Cs2KTaTe4 (I-42m)
functional: r2SCAN+rVV10 shifted to the HSE06 gap
calculated absorption edge offset above Eg: 0.02 eV
threshold energy for direct absorption of 10 per micrometer: 2.54 eV
direct absorption coefficient at 589 nm: 1.3 per μm
ideal PCE at 0.5 μm absorber thickness (direct transitions only): 20.4 %

WNi2Si3 (Pmc2_1, no. 26)
functional: r²SCAN
remark: metallic, and in good metals electrons carry most of the heat
bulk/shear modulus ratio: 1.71
longitudinal wave speed cL: 6.53 km s⁻¹
shear-wave speed cs: 3.74 km s⁻¹
mean sound speed: 4.15 km s⁻¹
Debye temperature (ΘD): 529 K
κ_min: 1.4 W m-1 K-1

Ba2SrPd2 (Immm, no. 71)
functional: r²SCAN
free-carrier plasma energy without interband screening: 2.57 eV
minimum unscreened plasma energy over polarizations: 2.19 eV
lowest-energy plasmon: 5.45 eV
plasmonic figure of merit −ε′/ε″ at 633 nm: 0.03
solar energy absorption of an opaque layer: 52 %
VLT (10 nm film): 42 %

SrBi3Fe3TiO12 (R3, no. 146)
functional: r2SCAN+U
valence-band separation Ev1 − Ev2 within the VBM spin channel: 0.01 eV